First-principles data

Task: estimate the rev-vdW-DF2 result for Bi3Se3O2 (I4/mmm).
Answer: ΔE_f -0.77 eV/atom

Q: What does r2SCAN+rVV10 give for intermetallic Ru₆Pt₆CuNi₃ (Fmm2)?
A: The ΔE_f is 0.10 eV/atom.

Q: What does r2SCAN give for ordered Cs₀.₅K₁.₅S (P4̄m2)?
A: The ΔE_f is -1.23 eV/atom.

Task: estimate the TM result for Sn₃Nb₂SSe₉ (P3m1) (remark: doubtful: it includes the strain energy of another functional's geometry).
Answer: ΔE_f -0.59 eV/atom

Q: What does SevenNet-l3i5 (machine-learned potential) give for intermetallic FeCo₂Ni (P2/m)?
A: The ΔE_f is -0.02 eV/atom.

Task: estimate the rSCAN result for lithium bismuth oxide (LiBiO₂) (P6₃/mmc) (remark: doubtful: it includes the strain energy of another functional's geometry).
Answer: ΔE_f -1.34 eV/atom

Q: What does rev-vdW-DF2 give for Lu2S2Te (Immm)?
A: The ΔE_f is -1.93 eV/atom.

Task: estimate the HSE06 result for indium copper chromium sulfide (In₂CuCrS₄) (Amm2) (remark: doubtful: it includes the strain energy of another functional's geometry).
Answer: ΔE_f -0.58 eV/atom

Q: What does r2SCAN give for tantalum gallium germanide (Ta₂GaGe) (P6₃/mmc)?
A: The ΔE_f is 0.05 eV/atom.

Task: estimate the rMS-RPBEl result for intermetallic TaPd₆Bi (P4/mmm).
Answer: ΔE_f -0.37 eV/atom

Q: What does revTPSS give for thallium lead molybdenum oxide (Tl₂PbMo₂O₈) (R3̄m) (remark: doubtful: it includes the strain energy of another functional's geometry)?
A: The ΔE_f is -1.56 eV/atom.

Task: estimate the PBEsol result for intermetallic Os₅Ir (Amm2).
Answer: ΔE_f -0.01 eV/atom

Task: estimate the PBEsol result for RhAg3Cu4 (Pmm2).
Answer: ΔE_f 0.13 eV/atom

Q: What does HSE06+D3(BJ) give for SnH₃BrClF (Pnma)?
A: The ΔE_f is -0.36 eV/atom.

Q: What does MACE-MPA-0 (machine-learned potential) give for copper bismuth telluride (Cu₃BiTe₄) (P4̄3m)?
A: The ΔE_f is -0.09 eV/atom.

Task: estimate the revTPSS result for ordered Cd₀.₆Hg₀.₄S₀.₈Se₀.₂ (I4̄m2) (remark: doubtful: it includes the strain energy of another functional's geometry).
Answer: ΔE_f -0.38 eV/atom

Task: estimate the RPA@r2SCAN result for BaB₆ (barium boride) (Pm3̄m).
Answer: ΔE_f -0.49 eV/atom
In the lab, it shows a formation enthalpy of -0.493 eV/atom (298 K).

Q: What does PBEsol give for ordered Mg₀.₅Hg₀.₅Se₀.₂₅Te₀.₇₅ (P3m1)?
A: The ΔE_f is -0.49 eV/atom.

Task: estimate the AM05 result for YSc2Pd3 (P4/mmm) (remark: doubtful: it includes the strain energy of another functional's geometry).
Answer: ΔE_f -0.87 eV/atom

Task: estimate the PBEsol result for plutonium bismuth antimonide (Pu₄BiSb₃) (Pm3̄m) (remark: doubtful).
Answer: ΔE_f -0.64 eV/atom

Q: What does SevenNet-l3i5 (machine-learned potential) give for ZnGeO3 (R32)?
A: The ΔE_f is -1.50 eV/atom.

Q: What does PBEsol give for intermetallic CuNb (Pm3̄m)?
A: The ΔE_f is 0.19 eV/atom.

Q: What does r2SCAN give for yttrium hafnium nitride (Y₄HfN₅) (I4/m)?
A: The ΔE_f is -2.04 eV/atom.

Task: estimate the AM05 result for ordered TaVSi₂As₁.₅P₀.₅ (I4mm) (remark: doubtful: it includes the strain energy of another functional's geometry).
Answer: ΔE_f -0.56 eV/atom